Computed values

Task: estimate the HSE result for the (110) V2MoMn surface [Fm-3m] (4.2 Å thin film).
Answer: calculated band gap E_g 0.0 eV

Measurements on bulk Li2O (Fm-3m) find a band gap of 8.0 eV (single crystal).
Q: What does mTASK give for the (001) lithium oxide surface [P4_2/mnm] (9.2 Å thin film) (remark: doubtful: the result may have an error that comes from the set-up or the analysis)?
A: The calculated band gap E_g is 4.7 eV.

Q: What does HSE give for the (001) Sc2InN3 surface [Cmcm] (9.1 Å thin film)?
A: The calculated band gap E_g is 2.5 eV.

Task: estimate the HSE result for CaPdO3 [P6_322].
Answer: calculated band gap E_g 3.5 eV

Task: estimate the GAM result for CaMnReO8 [Cm].
Answer: calculated band gap E_g 2.1 eV

Task: estimate the HSE result for the (010) Ru3Pt2Ag surface [Cm] (4.1 Å thin film).
Answer: calculated band gap E_g 0.0 eV

Task: estimate the HSE result for the (110) ZrPdAg surface [I4mm] (4.9 Å thin film).
Answer: calculated band gap E_g 0.0 eV

Q: What does r²SCAN give for the (110) Pd3NiCu2 surface [P4/mmm] (8.3 Å thin film)?
A: The calculated band gap E_g is 0.0 eV.